transition-state theory on r2SCAN+rVV10 predicts that the etch step (*NH)SiF(CH3)2 + HF(g) + H2O(g) → *NH2 + H2O(g) + SiF2(CH3)2(g) (HF breaking the last Si-N back bond, with H2O as the proton's relay) on single-silanol-terminated (101) surface of α-cristobalite SiO₂ with a hydroxyl density of 4.9 nm⁻² (1.63 nm² cell) (remark: this method missed its lab check on barriers; a higher saddle may lie on the way; the products lie above the transition state) has a log10 of the rate constant of crossing the barrier in s⁻¹ (from the adsorbed state, 25 °C) of 0.8, a log10 of the rate constant of crossing the barrier in s⁻¹ (from the adsorbed state, 250 °C) of 5.7 and a log10 of the rate constant of crossing the barrier in s⁻¹ (from the adsorbed state, 600 °C) of 8.3.